Formula  Symmetry  experiment  Theory  Magnetization [T]  Spin polarization at E_F [%]
Na2MnTiSe4  P2/m  -  DFT-r2SCAN  0.34  100
Fe3Co  P21/m, No. 11  Fe3Co (phase not stated): saturation magnetisation 2.504 T (298 K)  DFT-r2SCAN  2.49  -40